Calculated properties

[r2SCAN+rVV10] Bi2S4Sr [Cmcm, No. 63]: 6s orbital population per Bi atom (occupied states) = 2.0, bismuth 6s band centre (filled states only, valence band top at zero) = -9.95 eV, 6p orbital population per Bi atom (occupied states) = 2.1, 3p orbital population per S atom (occupied states) = 4.9, sulfur 3p band centre (filled states only, valence band top at zero) = -2.11 eV
[r2SCAN] Ni14PdPt [Amm2, No. 38]: first-neighbor distance r(Ni–Ni) = 2.44 angstrom, NN Ni–Pt separation = 2.50 angstrom, NN Ni–Pd separation = 2.51 angstrom
[r2SCAN+rVV10] Sr2Ag2BiAs [P-6m2]: imaginary part of the interband dielectric function at 0.5 eV = 4.6, imaginary part of the interband dielectric function at 0.75 eV = 3.8, imaginary part of the interband dielectric function at 1 eV = 4.3, imaginary part of the interband dielectric function at 1.25 eV = 5.8, imaginary part of the interband dielectric function at 1.5 eV = 5.8, imaginary part of the interband dielectric function at 2 eV = 8.0
[r2SCAN] MnPtTi2 [P4/mmm, No. 123]: titanium 3d density of states at the Fermi energy per eV per titanium atom = 0.73, manganese 3d density of states at the Fermi energy per eV per manganese atom = 0.22, platinum 5d density of states at the Fermi energy per eV per platinum atom = 0.35
[r2SCAN+rVV10] C10H10F3NO7 [P-1]: mean atomic volume = 9.0 A^3/atom
[r2SCAN] CaIn2Mg5 [Immm, No. 71]: optical absorption per unit volume of a small spherical particle in water between 400 and 700 nm = 10 μm²/μm³, optical absorption per unit volume of a small spherical particle in water between 700 and 1350 nm = 3.1 μm²/μm³
[r2SCAN] Zr2Ti [Cmcm]: formation enthalpy = 0.04 eV atom⁻¹
[r2SCAN] Ag2AuBa5O [Cmc2_1, No. 36]: Fermi-level density of states = 0.63 per eV per atom
[HSE06] Li2BaGeTeS3 [Cm]: calculated Eg (direct) = 2.38 eV, calculated band gap including spin-orbit coupling = 2.34 eV, calculated direct band gap with SOC = 2.34 eV
[r2SCAN+rVV10] C12H11IN2O [P-1, No. 2]: average Bader charge of C = 0.24 e, average Bader charge of H = 0.07 e, average Bader charge of O = -1.26 e, average Bader charge of N = -1.28 e, average Bader charge of I = 0.10 e
[r2SCAN] F5HgZr [P2_1/c, No. 14]: NN Zr–F separation = 2.00 angstrom, NN Hg–F separation = 2.16 angstrom
[r2SCAN] GeInMg2 [P2_1/m, No. 11]: electric field gradient (EFG) Vzz at indium nuclei = -9.44 ×10²¹ V/m², (Vxx − Vyy)/Vzz at the In site = 0.27, absolute value of the nuclear quadrupole coupling constant of indium = 176 MHz, highest ν_NQR(In) = 29.2 MHz, electric field gradient (EFG) Vzz at germanium nuclei = 3.07 ×10²¹ V/m², (Vxx − Vyy)/Vzz at the Ge site = 0.94
[r2SCAN] Ti4Ta2Nb2W [P-1]: G = 47.5 GPa, Young's modulus of elasticity = 129 GPa, Poisson's ratio ν = 0.36, mass per unit volume = 9.82 g/cm^3, B = 157 GPa, universal anisotropic index = 0.24
[r2SCAN with spin–orbit coupling] CdCl6KLa [P-31c, No. 163]: spin-orbit-induced spin splitting in the valence band = 0.00 meV, linear-in-k valence-band spin-splitting parameter = 0.00 eV Å, conduction-band spin splitting = 0.00 meV, conduction-band spin-splitting coefficient α = 0.00 eV Å
[r2SCAN] Cu2MnZn6 [C2/m, No. 12]: electric field gradient (EFG) Vzz at manganese nuclei = 0.75 ×10²¹ V/m², (Vxx − Vyy)/Vzz at the Mn site = 0.81, absolute value of the nuclear quadrupole coupling constant of manganese = 5.98 MHz, highest ν_NQR(Mn) = 1.63 MHz, electric field gradient (EFG) Vzz at copper nuclei = 0.59 ×10²¹ V/m², (Vxx − Vyy)/Vzz at the Cu site = 0.28
[r2SCAN] CoCrGaV [F-43m, No. 216]: formation enthalpy = -0.10 eV atom⁻¹
[r2SCAN+U] Ca2CoIrO6 [P-1]: maximum sphere-projected spin moment = 2.57 μ_B
[r2SCAN] Al9LaNi [P6_3/mmc, No. 194]: bare intraband plasma frequency ħω_p = 4.01 eV, smallest principal value of unscreened ħω_p = 3.31 eV, energy of the lowest plasmon mode = 14.63 eV, localised surface plasmon Q factor (−ε1/ε2) for 633 nm light = 0.56, solar absorptance of an opaque sample = 27 %, luminous transmittance T_lum for a 10 nm thin film = 14 %
[r2SCAN] AgC3Ti4 [P6_3/mmc, No. 194]: ρλ figure of merit along the worst transport axis = 20.4 ×10⁻¹⁶ Ω m², transport spin polarization Pt = 2 %
[r2SCAN] F6K3NaRb2 [C2/m, No. 12]: absolute value of the nuclear quadrupole coupling constant of sodium = 1.35 MHz, highest ν_NQR(Na) = 0.704 MHz
[HSE06] Cd3F6S2Sn [C2/m, No. 12]: calculated band-gap energy = 3.02 eV
[HSE06] Cl4CsI3Mo3 [P-31c, No. 163]: calculated Eg (direct) = 3.51 eV, calculated band gap including spin-orbit coupling = 3.30 eV, calculated direct band gap with SOC = 3.30 eV
[r2SCAN+rVV10] C6H8CdN10O4 [C2/c, No. 15]: G = 7.7 GPa, Young's modulus of elasticity = 20.6 GPa, Poisson's ratio ν = 0.34, mass per unit volume = 2.23 g/cm^3, B = 18.0 GPa, universal anisotropic index = 2.5
[r2SCAN+U] Bi2CuO7V [P-1, No. 2]: formation enthalpy = -1.52 eV atom⁻¹